DFT (r2SCAN) gives an O atom (bonded to 3 In and 1 Zn; 2.71 Å from the defect) at interstitial H (charge -1; as H on metal; nearest metals Zn at 1.6 Å, In at 2.0 Å, In at 3.3 Å, In at 3.3 Å and Zn at 3.4 Å) in a-InGaZnO (In:Ga:Zn = 5:1:6) (remark: not checked against measurements; a learned potential made the glass; usually not the lowest form at this charge; without the cell's charged background, about 0.2 eV higher per unit of positive charge; with the core hole its sign may differ) an initial-state O 1s core-level binding energy shift relative to the O average in the defect-free film of 0.41 eV and a defect-induced initial-state shift in the O 1s binding energy of the same atom of 0.11 eV.
DFT (r2SCAN) gives interstitial H near the interface of HfO2 on GaN(0001) (0.1 Å into the GaN from interface 2, the N face, (000-1), of GaN against HfO2, bonded to 1 N at charge +1, bonded to 2 Hf at charge -1, Fermi level at the VBM of GaN, against H2 molecules) (remark: one site in one model; the H stays a proton, with its electrons on the stack's own atoms; not checked against measurements) a formation energy, charge state 0 of 1.12 eV.
r²SCAN + defect scattering theory gives an added S atom in CoSi2 (Fm-3m) (Co-site kick-out, with the displaced Co kept in the cell) (remark: not checked against measurements; less reliable, as a host atom has left its site; probably only metastable against splitting into two defects) a residual resistivity per atomic percent in the dilute limit of 21.3 μΩ cm per at.%.
rev-vdW-DF2 gives the band of the antisymmetric C-H stretch of CH3 bonded to O (the lower in wavenumber of 2 such; one mode per cell) at the reacting site after the step O-H* + O-Hf(OMe)3* → (O)2Hf(OMe)2* + MeOH (earlier: Hf(OMe)4 monomer binds at O-H and loses OMe as MeOH) on a-SiO2 with 4.1 surface OH sites per nm² (1.5 nm² supercell) (remark: not checked against measurements; one small patch, and a learned potential made the glass; the product may have lower forms) an infrared band strength per cell for out-of-plane polarisation of 0.6 km/mol.
HSE06 on r²SCAN geometries predicts that an O atom (bonded to 4 Zn at 1.93 to 2.05 Å) in amorphous In-Ga-Zn oxide (In:Ga:Zn = 1:1:4) (defect-free, quenched sample 6) (remark: such values missed their lab check; a learned potential made the glass) has a C_Q(¹⁷O) of 3.78 MHz.
DFT (r2SCAN) predicts that a Ga atom (with a share of the trapped electrons; neighbours O at 1.86, 1.87 and 1.99 Å; nearest metal Zn at 2.44 Å; 2.39 Å from the defect) at interstitial H (charge -1; as a hydroxyl; nearest metals Ga at 2.4 Å, Zn at 2.5 Å, Zn at 2.5 Å, Zn at 2.7 Å and Zn at 2.7 Å) in a-Ga-Zn-O (cation ratio Ga:Zn = 1:2) (remark: a learned potential made the glass; metals trap two of the electrons, and in HSE06 such forms are almost never as stable as charge +1; includes a lasting rearrangement of the glass) has an increase in s-electron count within the atomic sphere relative to the same atom without the defect of 0.11.
B3LYP-D4/C-PCM predicts that the second transition state in the aqueous cleavage of the Si-O bond of SiF-O at a corner of the cage Si4O6, whose other corners bear H (a cluster model of SiO2) by water (helped by H3PO4) (3 further explicit waters, etchant at 1 mol/L, associative path; at this point: 2 H transfers) has a r(Si–O_leaving) of 1.703 Å and an abs(ν_imag) of 326 cm^-1.
PBEsol ΔSCF on r²SCAN+rVV10 geometries predicts that a surface Cu atom (bonded to H and 9 Cu, and to Si of the adsorbate; 0.1 Å above the adsorbate-free surface's top heavy atom; one of 2 alike) beside intact adsorbed SiH2Me2 on bare Cu(111) (coverage 1.14 per nm²) (remark: its lab check passed, but had no case like this) has a Cu 2p3/2 core-level binding energy relative to EF (calibrated against one experimental peak) of 933.35 eV and a copper 2p3/2 core-electron binding energy shift (ΔCEBE) from the same level in the substrate of 0.53 eV.